Computed values

BEEF-vdW run on LaYSbO2 [I4mm, #107], point defect N_O, 1 in 10 (remark: doubtful: it includes the strain energy of another functional's geometry) finished: substitution energy = 4.4 eV
r2SCAN run on MgV4S8 [F-43m, #216], point defect Te_S (4-fold site), 1 in 32 finished: substitution energy = 1.6 eV
PET-OMat-S (machine-learned potential) run on wurtzite magnesium telluride, point defect Hf_Mg, 1 in 18 finished: substitution energy = 2.7 eV
HSE06 run on SrMgTiPt2 [I-4m2, #119], point defect Ca_Mg, 1 in 5 (remark: doubtful: it includes the strain energy of another functional's geometry) finished: substitution energy = 0.9 eV
HSE06 run on Hg6SeTe5 [P2, #3], point defect Cl_Te (site 1 of 3), 1 in 10 (remark: doubtful: it includes the strain energy of another functional's geometry) finished: substitution energy = 0.0 eV
LDA run on Mg2ZnWO6 [R3, #146], point defect Ga_Mg (site 2 of 2), 1 in 8 (remark: doubtful: it includes the strain energy of another functional's geometry) finished: substitution energy = 3.3 eV
BEEF-vdW run on Ag2CuSnS4 [I-4, #82], point defect Bi_Sn, 1 in 4 finished: substitution energy = 1.0 eV
PBEsol run on Cd5HgSe4Te2 [Cm, #8], point defect Bi_Te (next to 3 Cd and 1 Hg), 1 in 6 (remark: doubtful) finished: substitution energy = 1.6 eV
HSE06 run on Hf4InGaN2 [P-6m2, #187], point defect S_N, 1 in 8 (remark: doubtful) finished: substitution energy = 2.0 eV
MACE-MPA-0+D3(BJ) (machine-learned potential) run on YAgS2 [P3m1, #156], point defect Zn_Ag, 1 in 9 finished: substitution energy = -0.2 eV
HSE06 run on CdZn2Te3 [C2221, #20], point defect Ga_Zn (site 2 of 2), 1 in 8 finished: substitution energy = 1.3 eV
PBEsol run on beta-tungsten silicide, point defect Ge_Si, 1 in 18 finished: substitution energy = 0.8 eV
MACE-MPA-0 (machine-learned potential) run on sodium hexachloromolybdate(III) (Na3MoCl6) [P-31c, #163], point defect Cr_Mo, 1 in 4 finished: substitution energy = -1.0 eV
PBEsol run on InGa3P2As2 [Amm2, #38], point defect Se_As, 1 in 8 finished: substitution energy = 0.2 eV
PBEsol run on inverse trirutile WV2O6, point defect Sn_V, 1 in 8 (remark: doubtful: this method may have relaxed the cell to another structure than the given one) finished: substitution energy = 2.4 eV
mBEEF run on Mg2ZrPt3 [P4/mmm, #123], point defect Sc_Zr, 1 in 4 finished: substitution energy = -0.4 eV